Crystal & Case & Functional & Remark & Result \\
\hline
CH3CH(CH3)NH2 adsorbed on Al/Cu-terminated η2-CuAl(001) (axes b < c < a) & - & detailed balance with unit sticking on RPBE//rev-vdW-DF2 & the same calculation in rev-vdW-DF2 missed its lab check on binding energies & log10 of the rate constant for desorption in s⁻¹ at 200 °C 10.4; log10 of the rate constant for desorption in s⁻¹ at 300 °C 11.5; log10 of the rate constant for desorption in s⁻¹ at 400 °C 12.2 \\
non-crystalline In-Zn oxide of metal composition In:Zn = 5:1 & O atom (bonded to 4 In at 2.10 to 2.24 Å), quenched structure 7, no defects & r2SCAN with semicore states & such values missed their lab check; a learned potential made the glass & NQCC C_Q for ¹⁷O -2.03 MHz \\
SiO2 (amorphous) with 2.1 × 10¹⁴ OSiMe3/cm² and 2.1 × 10¹⁴ OH/cm² & etch step (*O)3Si(OSi(CH3)3) + HF(g) + HF(g) → (*O)3SiF + HF(g) + Si(CH3)3(OH)(g) (HF replacing OSi(CH3)3, with a second HF as the proton's relay), initial coordination shell of the reacting Si: 4 O at 1.59, 1.61, 1.65 and 1.65 Å, scissile bond 1.59 Å, supercell area 1.45 nm² & HSE06-D3(BJ)//r2SCAN+rVV10 & one patch of a glass that a learned potential made; one site of one small amorphous model; the product has a lower form & calculated electronic band gap of the thin slab model at the end of the step, including surface states, with any evolved gas removed 6.50 eV; highest occupied orbital energy ε_HOMO of the slab relative to E_vac (post-step, any volatile product removed) -7.88 eV; E_LUMO of the reacted slab (E_vac = 0, any gas product removed) -1.38 eV \\
transition state for diffusion of B into the Si-terminated hexagonal MoSi2(10-11) surface & between the most favorable on-surface site and the most favorable site in the first 2.15 Å below the surface, 1.4 B atoms/nm² & rev-vdW-DF2 & - & signed vertical distance of B above the clean slab's top atoms -1.05 Å; closest boron–silicon contact distance 1.93 Å; closest boron–molybdenum contact distance 2.17 Å; B Bader charge -1.09 e \\